Relaxed structures from a DFT study of the aqueous cleavage of the Si-N bond of Si(CH3)2(NH2)-NHSiH3 (a cluster model of SiCN) by HF2⁻ with NH4⁺; 3 further explicit waters, its parts already together

They can include metastable forms and fragments. Learned potentials proposed many of the starting structures.

The reactants' complex (2 C, 2 F, 23 H, 3 N, 3 O and 2 Si atoms, singlet), relaxed in B3LYP-D4 in a continuum of water:
35
pbc="F F F"
C -2.219 -2.374 -0.111
Si -1.204 -1.077 0.734
C -1.694 -0.74 2.484
N -1.583 0.456 -0.207
N 0.482 -1.325 0.556
Si 1.773 -1.39 1.702
F 0.248 2.458 0.013
F -1.186 0.178 -2.833
N 2.277 1.231 -1.174
O 1.044 -0.979 -2.406
O -0.513 2.752 -2.603
O 0.886 2.269 2.554
H -1.885 -2.514 -1.152
H -3.285 -2.096 -0.124
H -2.119 -3.338 0.414
H -1.511 -1.622 3.119
H -1.138 0.112 2.904
H -2.771 -0.507 2.526
H -0.92 1.243 0.003
H -2.534 0.801 -0.033
H 0.776 -1.456 -0.421
H 1.209 -1.323 3.068
H 2.735 -0.267 1.526
H 2.55 -2.649 1.553
H -1.5 0.306 -1.253
H 1.894 0.387 -1.665
H 2.688 1.867 -1.863
H 1.494 1.725 -0.66
H 3.007 0.946 -0.513
H 0.162 -0.559 -2.652
H 1.411 -1.34 -3.225
H -0.767 1.81 -2.764
H -0.254 2.76 -1.657
H 0.661 2.345 1.591
H 1.785 1.911 2.569

The products' complex (2 C, 2 F, 23 H, 3 N, 3 O and 2 Si atoms, singlet), relaxed in B3LYP-D4 in a continuum of water:
35
pbc="F F F"
C -2.943 2.342 -2.198
Si -2.516 0.576 -1.85
C -1.477 -0.268 -3.129
N -1.727 0.463 -0.327
N 0.181 -0.378 2.655
Si 0.524 -1.265 4.107
F -3.949 -0.24 -1.822
F 1.965 -1.272 -1.272
N 1.108 1.183 -0.76
O 2.444 1.105 1.797
O 3.763 -1.044 0.579
O -0.066 -2.097 0.131
H -3.545 2.77 -1.38
H -2.027 2.944 -2.301
H -3.52 2.43 -3.133
H -1.997 -0.305 -4.099
H -0.527 0.272 -3.267
H -1.241 -1.3 -2.822
H -1.389 -0.454 -0.024
H -2.115 0.973 0.467
H -0.579 0.302 2.708
H 0.805 -0.293 5.193
H 1.724 -2.1 3.852
H -0.57 -2.164 4.571
H 1.468 0.246 -1.092
H 1.291 1.916 -1.45
H 3.114 -1.163 -0.173
H 1.588 1.396 0.137
H 0.08 1.096 -0.592
H 1.66 0.617 2.164
H 3.01 0.387 1.428
H 0.057 -0.945 1.805
H 4.615 -0.861 0.156
H 0.065 -3.028 0.36
H 0.728 -1.843 -0.418

An intermediate (2 C, 2 F, 23 H, 3 N, 3 O and 2 Si atoms, singlet), relaxed in B3LYP-D4 in a continuum of water:
35
pbc="F F F"
C 2.522 0.17 2.291
Si 1.415 0.519 0.808
C 0.085 1.841 0.954
N 0.043 -0.833 1.646
N 1.459 -0.531 -0.605
Si 2.704 -0.482 -1.805
F -2.189 -1.543 -0.104
F 2.576 1.579 0.025
N -1.173 0.063 -1.952
O -2.817 2.307 -1.222
O -3.655 0.476 0.662
O -0.256 -3.252 -0.679
H 2.908 -0.862 2.239
H 3.385 0.85 2.336
H 1.964 0.259 3.238
H 0.043 2.201 1.997
H 0.292 2.708 0.309
H -0.916 1.458 0.707
H -0.31 -0.469 2.535
H -0.78 -1.025 1.053
H 0.996 -1.442 -0.541
H 2.601 0.7 -2.699
H 2.525 -1.694 -2.653
H 4.09 -0.524 -1.267
H 0.469 -1.739 1.858
H -0.178 0.094 -1.656
H -1.631 0.988 -1.827
H -1.65 -0.628 -1.312
H -1.238 -0.235 -2.929
H -3.145 1.73 -0.486
H -2.322 3.014 -0.781
H -3.11 -0.323 0.421
H -3.376 0.71 1.56
H -0.299 -3.423 -1.631
H -1.029 -2.662 -0.49

An intermediate (2 C, 2 F, 23 H, 3 N, 3 O and 2 Si atoms, singlet), relaxed in B3LYP-D4 in a continuum of water:
35
pbc="F F F"
C -0.021 2.71 1.124
Si 0.307 0.874 1.167
C -0.216 -0.286 2.534
N -1.495 0.56 0.213
N 1.007 0.127 -0.396
Si 2.79 0.155 -0.676
F -0.479 1.244 -2.346
F 1.938 1.013 1.746
N -1.918 -3.163 1.113
O -0.027 -2.474 -0.703
O -1.136 -1.25 -2.994
O 1.272 3.156 -2.621
H 0.114 3.086 0.095
H -1.055 2.945 1.422
H 0.67 3.26 1.778
H 0.306 -0.041 3.471
H -1.301 -0.276 2.716
H 0.066 -1.316 2.258
H -1.723 -0.432 0.098
H -2.266 0.978 0.739
H 0.68 -0.872 -0.458
H 3.284 1.539 -0.591
H 2.962 -0.354 -2.057
H 3.446 -0.761 0.274
H -1.488 0.972 -0.732
H -0.722 -2.761 -0.02
H -2.541 -2.373 1.298
H -1.507 -3.424 2.013
H -2.512 -3.944 0.823
H 0.518 0.577 -1.219
H 0.584 -3.22 -0.797
H -0.907 -0.306 -2.808
H -0.765 -1.737 -2.228
H 1.549 3.353 -1.714
H 0.587 2.44 -2.522
